Simulation summary

Ca–O complex in 10-nm-thick Al₅Ga₁₄In₁₇N₃₆ | VASP (PBE+U) | defect energy level relative to the valence band maximum: 0.1573 eV | log10 of the trap-assisted (SRH) recombination lifetime: -4.81 s
rhombohedral magnesium sulfate (R3̄c) | HSE06 hybrid DFT | computed band gap: 7.56 eV
monoclinic MgHgP₂O₇ (C2) | r2SCAN meta-GGA | formation energy: -2.24 eV per atom
trigonal ZrCu₂P₂ (P3̄m1), (0001) surface plane | RPBE | RPBE adsorption energy of H: 0.68 eV
hexagonal Y₅CuPb₃ (P6₃/mcm) | DFT (PBE) | atomic volume: 27.4 Å^3/atom
orthorhombic UCu₄Si₂ (Cmmm) | r2SCAN meta-GGA | atomic volume: 14.6 Å^3/atom
rhombohedral Ba₆TeO₆(O₂)₃ (R3̄) | HSE06 hybrid DFT | computed band gap: 3.94 eV
Cu with 0.11% Sn, 200 nm grains and Σ5(310) boundaries | Our DFT code (PBE) with saddles | solute concentration in the grain interior: 0.053 at% | ΔE_seg: -0.729 eV | log₁₀(τ/h): 2.51